DFT results

rubidium hexafluoroplatinate(IV) [P-3m1] by r²SCAN0 => total magnetic moment per atom 0.0 μB per atom
Mn2FeNiB2 [Fmm2] by r2SCAN meta-GGA => cell volume per atom 9 A^3/atom
Pt5SbSi [P4/mmm] by r2SCAN meta-GGA => spectral bandwidth of optical hyperbolicity 0.00 eV, CIELAB chroma C*ab 1, L* colour parameter 81, colour coordinate a* 0.00, CIELAB yellow-blue coordinate b* -1, lowest of the three principal plasma energies 3.39 eV
La2LuYTi4O10S4 [Amm2] by r2SCAN meta-GGA => cell volume per atom 15 A^3/atom
Bi2NaO11Sb3 [Pn-3] by r2SCAN meta-GGA => density 7.55 g/cm3, decomposition energy ΔEd (compound minus competing phases) -5 meV per atom, cohesive energy 4.22 eV/atom
HfIr3H [R3m] by r2SCAN meta-GGA => density 19.41 g/cm3, decomposition energy ΔEd (compound minus competing phases) 44 meV per atom, cohesive energy 6.65 eV/atom, density of states at the Fermi level 0.27 per eV per atom
ThN2 [Pbca], no spin by r2SCAN meta-GGA => density 10.62 g/cm3, cohesive energy 6.44 eV/atom, density of states at the Fermi level 0.062 per eV per atom
BPt3Sc [Pma2] by r2SCAN meta-GGA => density 14.33 g/cm3, cohesive energy 6.35 eV/atom, density of states at the Fermi level 0.24 per eV per atom
AgCuP4 [P2_1/c], temperature: 600, bands: hse06, carriers: holes, doping: 19 by perturbation theory (r²SCAN) => electronic dielectric constant supplied to AMSET 14.0
CdInSbTe [R3m] by r2SCAN meta-GGA => formation enthalpy -0.4 eV/atom
CsNbSe6W2 [P-62m], temperature: 600, bands: hse06, carriers: electrons, doping: 19 by phonons at Γ and the response to a field (r²SCAN+rVV10) => low-frequency dielectric constant used as input to AMSET 10.0, effective POP energy 10 meV
Cl8S14Sn4W7 [P3] by HSE06 hybrid DFT => theoretical smallest direct band-gap energy Eg,dir 2.29 eV, theoretical energy gap including spin-orbit interaction 2.00 eV
DyOSi3 [R-3m] by r²SCAN+rVV10 => bulk modulus B 108 GPa
Ac4InTe3 [Pm-3m] by the Boltzmann equation for a metal (r²SCAN, scaled by Ziman's formula, with PBEsol's spin-orbit correction) => electrical resistivity due to phonon scattering at 77 K in the Ziman approximation, using r2SCAN with any correction for spin-orbit interaction 5.86 uOhm cm
HfTe5 [Cmcm], temperature: 300 by Boltzmann equation in r²SCAN+rVV10 => mean relative phonon linewidth at 300 K (dispersion-corrected r2SCAN) 1.4 %, proportion of κL due to wave-like phonon tunnelling at 300 K (Boltzmann equation, r2SCAN) 3.27 %
AlAsSi2 [R3m] by DD-r²SCANH with spin-orbit coupling => minimum direct energy gap less the fundamental gap with the dielectric-dependent hybrid DD-r²SCANH 0.95 eV